Computed values

TiN(111), with a full layer of O in the places of the next N, and H on one O in three, reaction O-H* + MoOF4 → O-MoF4(OH)*, 0.93 nm² cell by r2SCAN+rVV10 -> dTS(H–O) of the bond formed in the reaction 1.22 Å, dTS(Mo–O) of the bond formed in the reaction 2.31 Å, dTS(O–H) of the bond cleaved in the reaction 1.17 Å, lower bound on ν_imag of the transition state 777 cm-1
reaction Ir(cod)Cp(g) + 5/4 CH3CH2OH(g) → Ir(s) + 13/8 cod(g) + 5/4 CH3CHO(g), cod: 1,5-cyclooctadiene by ωB97M(2) with measured sublimation enthalpies (remark: the same calculation in ωB97M-V missed its lab check) -> heat of reaction at 298 K (ΔH) 1.17 eV
amorphous InGaZnO4 of low density (5.24 g/cm³), In atom (neighbours O at 2.08, 2.09, 2.10, 2.16 and 2.34 Å; nearest metal Ga at 2.99 Å; 2.96 Å from the defect) at an O vacancy holding two H (charge +1; as two H on metals; the missing O was bonded to 2 Ga and 2 Zn; nearest metals Ga at 1.8 Å, Zn at 2.1 Å, Ga at 2.7 Å, Zn at 3.0 Å and Zn at 3.6 Å) by HSE06 on r2SCAN geometries (remark: a learned potential made the glass; the structure isn't a minimum in HSE06; this form is never the stable one in HSE06) -> l = 0 component of the spin population in the atom's PAW augmentation sphere -0.002 electrons, atomic p spin population (PAW sphere) -0.002 electrons, d spin density integrated over the atom's PAW sphere 0.000 electrons
SiO2/Si(001) interface (model 2), Si dangling bond (backed by three Si, a centre of the Pb family) near the interface, 1.1 Å into the Si from interface 1, total charge 0, reaction: Si• + H2 → Si-H + H by r2SCAN+rVV10 (remark: one path at one site in one model; the released atom ends up bonded, not free; the same calculation in HSE06 missed its lab check) -> relative energy of the initial state (zero: separated neutral dangling bond and H2 gas molecule) 0.05 eV, energy of the transition state with respect to the neutral dangling bond plus free H2 0.88 eV, reaction energy for infinitely separated reactants and products 1.28 eV
In-site-doped In2O3 (Ia-3) with [W]/([W] + [In]) = 3.12% (9.5×10²⁰ cm⁻³), periodic neutral impurity centers of point group 2, first coordination shell of 6 O, pristine r2SCAN lattice vectors, non-SOC calculation by LAK on r2SCAN geometries (remark: not checked against measurements; another form is close in energy, and other methods may prefer it) -> carrier group velocity at the Fermi surface divided by that of the pristine host band, corrected for the array's zone folding 0.96, unfolded spectral weight at the Fermi level 96 %, W band character at EF 1.6 %, host band weight on the substitution site before doping (at the Fermi surface) 1.7 %
Si(111), with one H on each top Si atom, etch step (*Si)SiH2F + HF(g) → *SiH + SiH2F2(g) (HF breaking the last Si-Si back bond), 1.15 nm² cell by transition-state theory on ωB97M-V//r2SCAN+rVV10 with a CCSD(T) cluster correction (remark: r2SCAN+rVV10 missed its lab check on barriers) -> log10 of the pseudo-first-order rate constant in s⁻¹ per free site, from the gas at 1 Torr and 25 °C -20.9, log10 of the pseudo-first-order rate constant in s⁻¹ per free site, from the gas at 1 Torr and 250 °C -10.9, log10 of the pseudo-first-order rate constant in s⁻¹ per free site, from the gas at 1 Torr and 600 °C -5.4, common logarithm of the elementary-step rate constant in s⁻¹ at 25 °C, referenced to the adsorbed state -15.9, common logarithm of the elementary-step rate constant in s⁻¹ at 250 °C, referenced to the adsorbed state -4.2, common logarithm of the elementary-step rate constant in s⁻¹ at 600 °C, referenced to the adsorbed state 2.1
amorphous HfO2 with 6.7 OH/nm², reaction C6H11* + H2 → C6H12 + H* at a full inhibitor layer of 3-hexyne (bound by hexyne + H* → C6H11*; 2.5 per nm²), simulation cell cross-section 1.19 nm² by HSE06-D3(BJ)//r2SCAN+rVV10 (remark: r2SCAN+rVV10 missed its lab check on layers' densities and losses; one patch of a glass that a learned potential made) -> ΔEr for non-interacting reactants going to non-interacting products -0.25 eV
gas-phase reaction AlMe2(OSiH3) → AlMe2 + OSiH3 by a collision-limit estimate on ωB97M-V//PBE0-D3(BJ) (remark: not checked against measurements) -> upper-bound log10 k(p→∞) at 200 °C, with k in s⁻¹ -46.5, upper-bound log10 k(p→∞) at 300 °C, with k in s⁻¹ -35.3, upper-bound log10 k(p→∞) at 400 °C, with k in s⁻¹ -27.4